## CsCl-type GdRh
DFT (LDA) results
remark: in its own antiferromagnetic order
magnetic moment: 0.0 μB/atom
experiment: GdRh (phase not stated): saturation moment per atom 3.3 μB (4.2 K)

## L21 Co2TiSi
rVV10 results
magnetic moment: 0.5 μB/atom
experiment: saturation moment per atom 0.49 μB (L2_1)

## C14 ScMn2 (space group #194)
rVV10 results
remark: in its own antiferromagnetic order
magnetic moment: 0.0 μB/atom

## C14 TiMn2
revPBE+D3 results
magnetic moment: 0.0 μB/atom

## CdCl2-type NiCl2
r2SCANh results
remark: in its own antiferromagnetic order
magnetic moment: 0.0 μB/atom

## hexagonal Th7Rh3 (space group #186)
SCAN results
magnetic moment: 0.0 μB/atom

## cubic Nb3Sn
vdW-DF3-opt2 results
magnetic moment: 0.0 μB/atom

## MgCr2O4 (space group Cmcm)
r2SCAN+rVV10 results
remark: in its own antiferromagnetic order
magnetic moment: 0.0 μB/atom

## hexagonal Ni2P
optB86b-vdW results
magnetic moment: 0.0 μB/atom

## 2-MnP4 (space group #2)
DFT (PBEsol) results
magnetic moment: 0.0 μB/atom

## Ni2VGa (space group Fm-3m)
BEEF-vdW results
magnetic moment: 0.0 μB/atom

## Cr2SiO4 (space group Fddd)
B3LYP results
remark: in its own antiferromagnetic order
magnetic moment: 0.0 μB/atom